At the r²SCAN, for one domain at 0 K level, hexagonal CsNb3O6(SeO3)(TeO3) in P63 shows a size of the longitudinal piezoelectric coefficient d along c of 6.4 pC/N. At the a symmetry test for piezoelectricity level, orthorhombic ZrO2 in Pbcm shows a size of the longitudinal piezoelectric coefficient d along c of 0.0 pC/N, a largest coupling of a longitudinal thickness vibration of 0.0 %, a largest longitudinal piezoelectric strain coefficient of 0.0 pC/N, a largest longitudinal piezoelectric stress coefficient of 0.00 C/m², a largest transverse coefficient e31,f of a clamped film of 0.00 C/m² and a largest longitudinal piezoelectric voltage coefficient of 0 mV m/N. According to r²SCAN, for one domain at 0 K, monoclinic Na2Li4Br3Cl3 in Cm has a size of the longitudinal piezoelectric coefficient d along c of 89.1 pC/N. At the r²SCAN+rVV10, for one domain at 0 K level, zinc blende LiF shows a size of the longitudinal piezoelectric coefficient d along c of 0.0 pC/N.